DFT results

A Cd-for-Ga substitution (site 3 of 8) in Ga₈Te₄Se₃S [P1, no. 1] (substituted fraction x = 1/16) was studied in HSE06+D3(BJ) (remark: doubtful), where its M_tot per cell equals 0.500 μ_B and its maximum local spin moment equals 0.059 μ_B. Within PBEsol, an Ag-for-Cu substitution in H₆Cu₃ZnO₆Cl₂ [P-3m1, no. 164] (substituted fraction x = 1/6) (remark: doubtful: the moment doesn't fit the electron count, so bands are partly filled on this k-mesh) is found to have a M_tot per cell of 5.853 μ_B and a maximum local spin moment of 0.632 μ_B. Within PBEsol, In₇TiAs₅Sb₃ [Cm, no. 8] (closely spaced dopants) is found to have a M_tot per cell of 1.926 μ_B and a maximum local spin moment of 0.700 μ_B. Within HSE06, a neutral native Cs interstitial in TaCs₂OCl₅ [I4mm, no. 107] (supercell size: 36 atoms) (remark: doubtful) is found to have a M_tot per cell of 1 μ_B. Within PBEsol, neutral Ge on the Cl site (site 2 of 2) in PbLi₂GeCl₆ [R3, no. 146] (supercell size: 40 atoms) is found to have a M_tot per cell of 1 μ_B and a maximum local spin moment of 0.277 μ_B. Within SCAN, a Bi-for-Sn substitution in SnLa₂O₅ [Pbam, no. 55] (substituted fraction x = 1/4) is found to have a M_tot per cell of 0.938 μ_B and a maximum local spin moment of 0.131 μ_B. A neutral missing I atom in PbCa₂I₆ [P-31m, no. 162] (supercell size: 27 atoms) was studied in PBEsol+SOC, where its M_tot per cell equals 0.949 μ_B, its maximum local spin moment equals 0.221 μ_B and its largest magnitude of the atomic orbital moment μL equals 0.099 μ_B. Within B3LYP, a neutral missing O atom in strontium titanate [R-3c, no. 167] (supercell size: 40 atoms) (remark: doubtful) is found to have a M_tot per cell of 2 μ_B. A Co-for-Ag substitution (site 1 of 2) in silver ditungstate [P-1, no. 2] (substituted fraction x = 1/8) was studied in r²SCAN, where its M_tot per cell equals 2.043 μ_B and its maximum local spin moment equals 2.168 μ_B. Within PBEsol, a Zn-for-Sn substitution in cubic barium stannate [Pm-3m, no. 221] (substituted fraction x = 1/8) is found to have a M_tot per cell of 0.029 μ_B and a maximum local spin moment of 0.002 μ_B. Neutral K on the Ca site in SnCaK₂O₄ [P2/m, no. 10] (supercell size: 32 atoms) was studied in PBEsol, where its M_tot per cell equals 1 μ_B and its maximum local spin moment equals 0.148 μ_B. Within N12, a Ru-for-Fe substitution in NiPtFe₂ [I4/mmm, no. 139] (substituted fraction x = 1/16) (remark: doubtful) is found to have a M_tot per cell of 47.93 μ_B. A Sc-for-Zn substitution in pyrite-type zinc peroxide (substituted fraction x = 1/16) was studied in PBEsol+U, where its M_tot per cell equals 0.998 μ_B and its maximum local spin moment equals 0.138 μ_B. A neutral missing F atom in VHfF₆ [Fm-3m, no. 225] (supercell size: 32 atoms) was studied in PBEsol, where its M_tot per cell equals 13 μ_B and its maximum local spin moment equals 2.257 μ_B. An Y-for-Mg substitution in chalcopyrite magnesium silicon phosphide (substituted fraction x = 1/10) was studied in r²SCAN (remark: doubtful), where its M_tot per cell equals 0.290 μ_B and its maximum local spin moment equals 0.047 μ_B. A neutral native Se interstitial in MnCuNaSe₂ [Cm, no. 8] (supercell size: 30 atoms) was studied in BEEF-vdW, where its M_tot per cell equals 0.002 μ_B and its maximum local spin moment equals 3.939 μ_B.